First-principles data

According to HSE06+D3(BJ), a 2D form of triclinic Re2SSeTe2 in P-1 (1L) has an ionization potential of 5.41 eV.
According to GGA-PBEsol, the (001) face of orthorhombic Al2CuPd6 in Fmmm (18.2 Å slab) has a surface energy of 1.77 J/m².
At the DFT-LDA level, the neutral point defect V_S (site 2 of 4) in a sheet of PtHf3S8 (36-atom supercell, referenced to the pure elements) (remark: doubtful: it includes the strain energy of another functional's geometry) shows a formation energy of 3.07 eV.
According to HSE06 hybrid DFT, the (010) face of orthorhombic GaInSc3N5 in Imm2 (9.0 Å slab) has an ionization potential of 4.54 eV.